- LiZrRhSn [F-43m, no. 216]: BEEF-vdW atomic volume 17.1 A^3/atom
- Na2HgSiS3Se [Cm, no. 8]: PBEsol+D3 formation energy -0.86 eV atom⁻¹
- potassium calcium bromide [Cmcm, no. 63], under biaxial strain of -2.25% in the (001) plane, other dimensions fixed: DD-r²SCANH theoretical band gap Eg 7.49 eV
- MgZrPbO5 [P-1, no. 2]: r2SCAN theoretical band gap Eg 2.09 eV
- infinite-layer LaNiO2, -2.4% (001) biaxial strain: HSEsol (remark: doubtful) E_strained − E_unstrained 18.87 meV atom⁻¹, average of the two in-plane principal stresses (tension taken as positive) -10.95 GPa
- Ti2Sn3S10 [P-3m1, no. 164]: r²SCAN+D3(BJ) lowest zone-center optical phonon frequency (negative if imaginary) 15.98 cm⁻¹
- CoGa2Al6 [P-62m, no. 189]: SevenNet-0 (machine-learned potential) (remark: doubtful: it relaxed to a cell whose proportions differ from the given one's by over 8%) formation energy -0.20 eV atom⁻¹
- SrMn2Sb2 [P-3m1]: HSE06 (remark: not the ground state; doubtful: it relaxed to a cell whose proportions differ from the given one's by over 8%) highest spin moment of any atom 4.695 μ_B
- SrCaPt3Zn [R3m], at 5 GPa: HSE06 (remark: without LO-TO splitting) highest phonon wavenumber at q = 0 (without LO–TO splitting) 241 cm⁻¹
- zinc-blende Si0.5Ge0.5: HSE03 theoretical minimum direct band gap 2.417 eV
- SrCuAg [P-6m2, no. 187]: HSE06 N(E) within ~0.2 eV of EF 0.317 states/eV per atom
- HfPbSi2CGe3 [Cm, no. 8]: r²SCAN+SOC N(E) within ~0.2 eV of EF 0.107 states/eV per atom